First-principles data

CaAgIn2 (R3m) | WC | ΔEf: -0.28 eV per atom
TaRu5 (P-62m, No. 189) | DFT (r2SCAN) | ΔEf: -0.10 eV per atom
Nb3N (P-6m2) | optB88-vdW | ΔEf: -0.47 eV per atom
In2CCl2 (P-3m1, No. 164) | revTPSS | ΔEf: -0.17 eV per atom
Nb4CP2N (P-3m1, No. 164) | DFT (PBEsol) | ΔEf: -0.96 eV per atom
PdAl2 (Fm-3m, No. 225) | DFT (PBEsol) | ΔEf: -0.62 eV per atom
ordered Zr0.25Hf0.75C (Pmmm, No. 47) | hybrid DFT (HSE06) | ΔEf: -1.05 eV per atom
magnesium metasilicate (MgSiO3) (R3c, No. 161) | hybrid DFT (HSE06) (remark: doubtful: it includes the strain energy of another functional's geometry) | ΔEf: -2.76 eV per atom [experiment: MgSiO3 (enstatite (orthorhombic), Pbca): formation enthalpy = -1545.6 kJ/mol, or -3.2037 eV/atom (298.15 K)]
Cs2SbF5 (Cmcm, No. 63) | PET-MAD-S 1.6 (machine-learned potential) | ΔEf: -2.85 eV per atom
BaSrRhNiO6 (F-43m, No. 216) | DFT (r2SCAN) | ΔEf: -1.82 eV per atom
ordered CsMgP0.5As0.5 (P4mm, No. 99) | hybrid DFT (HSE06) (remark: doubtful: it includes the strain energy of another functional's geometry) | ΔEf: -0.73 eV per atom
B7N4P3 (I-4m2, No. 119) | DFT (r2SCAN) | ΔEf: -0.54 eV per atom